Task: estimate the HSE06 ΔSCF on r2SCAN geometries result for an In atom (with a share of the trapped electrons; neighbours O at 2.14, 2.19 and 2.25 Å; nearest metal In at 2.97 Å; 1.51 Å from the defect) at an O vacancy (charge 0; the missing O was bonded to 3 In and 1 Ga; nearest metals In at 1.5 Å, In at 2.1 Å, Ga at 2.5 Å, In at 2.8 Å and Ga at 3.5 Å) in amorphous InGaZnO4 (remark: not checked against measurements; a learned potential made the glass).
Answer: core-level In 3d binding-energy shift (relative to its element's mean in the defect-free film) -0.63 eV

Task: estimate the r2SCAN ΔSCF result for an indium–oxygen divacancy (Vac(In)–Vac(O)) in cubic In2O3 (charge -1, on the In site with 6 O at 2.13 to 2.23 Å, atom: In with 6 O at 2.07 to 2.28 Å, 3.3 Å from the defect) (remark: such values missed their lab check, which had only other elements).
Answer: core-level In 3d binding-energy shift (relative to the same site in the perfect crystal) -0.81 eV, core-level In 3d binding-energy shift (relative to the mean over In's sites in the perfect crystal) -0.85 eV, initial-state part of the In 3d shift (relative to the same site in the perfect crystal) -0.82 eV and final-state (screening) part of the In 3d shift (relative to the same site in the perfect crystal) 0.01 eV

Task: estimate the r2SCAN ΔSCF result for an In atom (neighbours O at 2.08, 2.15, 2.20, 2.24 and 2.26 Å; H at 1.84 Å; nearest metal Zn at 2.94 Å; 1.84 Å from the defect) at interstitial H (charge -1; as H on metal; nearest metals In at 1.8 Å, Zn at 1.9 Å, Zn at 1.9 Å, Zn at 2.3 Å and Ga at 3.2 Å) in amorphous In-Ga-Zn oxide (In:Ga:Zn = 2:1:1) (remark: not checked against measurements; a learned potential made the glass; usually not the lowest form at this charge; without the cell's charged background, about 0.2 eV higher per unit of positive charge).
Answer: core-level In 3d binding-energy shift (relative to its element's mean in the defect-free film) -0.34 eV